First-principles data

Calculations on Sb incorporated on the Pb sublattice in CdPbTe2 [R-3m] (1 in 7) with DFT (LDA) yield an energy of substitution of 0.66 eV.

Calculations on B substituting for C (next to 2 Ta and 4 W) in TaW3C4 [Pmm2] (1 in 16) with DFT-PBEsol yield an energy of substitution of 1.08 eV.

Calculations on Si substituting for N (next to 3 Ge and 1 Sn) in SnGe2N4 [Imma] (1 in 16) with DFT-PBE (remark: doubtful: it includes the strain energy of another functional's geometry) yield an energy of substitution of 1.63 eV.

Calculations on Br incorporated on the S sublattice (next to 3 Mo) in ordered W0.5Mo0.5SSe [P3m1] (1 in 8) with PET-OMat-S+D3(BJ) (machine-learned potential) yield an energy of substitution of 0.86 eV.

With MACE-MPA-0 (machine-learned potential), we obtain for Ca incorporated on the Ge sublattice in C7Ge [P-43m] (1 in 8) an energy of substitution of 3.96 eV.

Calculations on Bi incorporated on the Si sublattice in fluorite-type NiSi2 (1 in 16) with PET-MAD-S 1.6 (machine-learned potential) yield an energy of substitution of 3.49 eV.

Calculations on Pd incorporated on the Cu sublattice in CaCuP [P63/mmc] (1 in 8) with DFT-r2SCAN yield an energy of substitution of -0.51 eV.

With DFT-r2SCAN, we obtain for Cl incorporated on the S sublattice in SSiTh [I4/mmm] (1 in 10) an energy of substitution of 0.56 eV.

With DFT-PBEsol, we obtain for Nb incorporated on the Mo sublattice (site 2 of 4) in ordered MoS0.75Se1.25 [P3m1] (1 in 12) (remark: doubtful: it includes the strain energy of another functional's geometry) an energy of substitution of -0.60 eV.

With SevenNet-l3i5 (machine-learned potential), we obtain for Fe substituting for Mn in MnS [Fm-3m] (1 in 16) (remark: not the ground state) an energy of substitution of 1.10 eV.

Calculations on La incorporated on the Sr sublattice in B4S7Sr [Pmn21] (1 in 4) with DFT-PBEsol yield an energy of substitution of 0.75 eV.

With DFT-PBE, we obtain for Cd incorporated on the Sb sublattice in Ag3SbSe3 [R3c] (1 in 4) an energy of substitution of 0.08 eV.

With DFT-PBE, we obtain for Ga incorporated on the Co sublattice in Co3PtSi4 [R3] (1 in 12) (remark: doubtful: it includes the strain energy of another functional's geometry) an energy of substitution of 3.23 eV.

Calculations on Fe substituting for Ga in wurtzite GaN [P63mc] (1 in 24) with r2SCAN+rVV10 yield an energy of substitution of 1.67 eV.

With DFT-PBEsol, we obtain for Si substituting for Al in AuAlAsBr [Cc] (1 in 8) an energy of substitution of 1.88 eV.

With DFT-PBEsol, we obtain for Sn substituting for Mo in β-MoSi2 [P6222] (1 in 9) an energy of substitution of 6.50 eV.

Calculations on Hg incorporated on the B sublattice (site 3 of 3) in Al2B3P5 [Cm] (1 in 9) with DFT-PBEsol yield an energy of substitution of 1.71 eV.

Calculations on P substituting for N (next to 1 Cr and 5 Ti) in Ti3CrN4 [P4/mmm] (1 in 16) with DFT-PBEsol yield an energy of substitution of 4.20 eV.

With RPBE, we obtain for F substituting for O (next to 1 Mg and 3 Mo) in Mg2Mo3O8 [P63mc] (1 in 16) (remark: doubtful: it includes the strain energy of another functional's geometry) an energy of substitution of -0.05 eV.

With DFT-PBE, we obtain for P incorporated on the S sublattice in ordered Cs0.5Li1.5S [P-3m1] (1 in 12) an energy of substitution of 3.34 eV.

Calculations on Al incorporated on the Ge sublattice (4-fold site) in ordered Ge2.5Si0.5N4 [R-3m] (1 in 10) with DFT-PBEsol yield an energy of substitution of -0.82 eV.

Calculations on Sb incorporated on the P sublattice (site 4 of 4) in Al3AsP2 [P3m1] (1 in 16) with DFT-PBE yield an energy of substitution of 1.37 eV.

Calculations on Mo incorporated on the Ta sublattice in cubic Laves phase Be2Ta (1 in 8) with SevenNet-l3i5 (machine-learned potential) yield an energy of substitution of -0.70 eV.

Calculations on Zn incorporated on the Ag sublattice in delafossite AgInO2 (1 in 7) with DFT-PBEsol yield an energy of substitution of -0.71 eV.